Computed values

PdNiGe2 (No. 31) | MACE-MPA-0 (machine-learned potential) (remark: without LO-TO splitting) | maximum zone-center phonon frequency (no LO-TO splitting) 240 1/cm
CuAl4 (C2/m) | MACE-MPA-0 (machine-learned potential) (remark: without LO-TO splitting) | maximum zone-center phonon frequency (no LO-TO splitting) 287 1/cm
Fe2RhCo (No. 63) | MACE-MPA-0 (machine-learned potential) (remark: without LO-TO splitting) | maximum zone-center phonon frequency (no LO-TO splitting) 275 1/cm
IrPdGe2 (No. 26) | PBEsol (remark: without LO-TO splitting) | maximum zone-center phonon frequency (no LO-TO splitting) 267 1/cm
W2AlN (P63/mmc) | PET-MAD-S 1.6 (machine-learned potential) (remark: without LO-TO splitting) | maximum zone-center phonon frequency (no LO-TO splitting) 599 1/cm
PdPtS2 (No. 25) | PET-OMAD-S (machine-learned potential) (remark: without LO-TO splitting) | maximum zone-center phonon frequency (no LO-TO splitting) 443 1/cm
ordered Sn0.5Si0.5O2 (No. 5) | PBE (remark: without LO-TO splitting) | maximum zone-center phonon frequency (no LO-TO splitting) 1088 1/cm
InAlO3 (No. 161) | MACE-MPA-0+D3(BJ) (machine-learned potential) (remark: without LO-TO splitting) | maximum zone-center phonon frequency (no LO-TO splitting) 673 1/cm